Task: estimate the r2SCAN result for brownmillerite Sr<sub>2</sub>In<sub>2</sub>O<sub>5</sub> (Ima2, #46).
Answer: ε<sub>∞</sub> (r2SCAN) 3.86

Q: What does r2SCAN give for La<sub>2</sub>MgO<sub>2</sub>Se<sub>2</sub> (P4<sub>2</sub>/nmc, #137)?
A: The ε<sub>∞</sub> (r2SCAN) is 5.19.

Task: estimate the r2SCAN result for BaAg<sub>2</sub>SiS<sub>4</sub> (I222, #23).
Answer: ε<sub>∞</sub> (r2SCAN) 5.62

Q: What does r2SCAN give for Si3As4 (P-43m)?
A: The ε<sub>∞</sub> (r2SCAN) is 13.55.

In experiments on ZnSe (F-43m), the electronic permittivity is 5.9 (cubic).
Task: estimate the r2SCAN result for zincblende zinc selenide (F-43m, #216).
Answer: ε<sub>∞</sub> (r2SCAN) 6.40

Task: estimate the r2SCAN result for TmAgS<sub>2</sub> (I4<sub>1</sub>md, #109).
Answer: ε<sub>∞</sub> (r2SCAN) 6.85

Task: estimate the r2SCAN result for LiCu<sub>7</sub>Ga<sub>8</sub>O<sub>16</sub> (P1, #1).
Answer: ε<sub>∞</sub> (r2SCAN) 5.50

Task: estimate the r2SCAN result for Ag<sub>2</sub>HgSiTe<sub>2</sub>S<sub>2</sub> (C2, #5).
Answer: ε<sub>∞</sub> (r2SCAN) 8.84

Task: estimate the r2SCAN result for PbLa<sub>2</sub>Te<sub>4</sub> (I-42d, #122).
Answer: ε<sub>∞</sub> (r2SCAN) 12.45

Task: estimate the r2SCAN result for Al<sub>2</sub>(CN<sub>2</sub>)<sub>3</sub> (R-3c, #167).
Answer: ε<sub>∞</sub> (r2SCAN) 3.58

Q: What does r2SCAN give for Cs<sub>2</sub>RbYBr<sub>6</sub> (Fm-3m, #225)?
A: The ε<sub>∞</sub> (r2SCAN) is 2.64.

Measurements on Lu2O3 (Ia-3) find an electronic permittivity of 4.
Task: estimate the r2SCAN result for lutetia (Ia-3, #206).
Answer: ε<sub>∞</sub> (r2SCAN) 3.87

Q: What does r2SCAN give for ordered In<sub>0.875</sub>Ga<sub>0.125</sub>P (F-43m, #216)?
A: The ε<sub>∞</sub> (r2SCAN) is 9.66.

Task: estimate the r2SCAN result for LiBeBO<sub>3</sub> (P-1, #2).
Answer: ε<sub>∞</sub> (r2SCAN) 2.63

Task: estimate the r2SCAN result for CuAuAl<sub>2</sub>O<sub>4</sub> (P-6m2, #187).
Answer: ε<sub>∞</sub> (r2SCAN) 6.51

Task: estimate the r2SCAN result for Rb<sub>2</sub>CuTaS<sub>4</sub> (Fddd, #70).
Answer: ε<sub>∞</sub> (r2SCAN) 3.87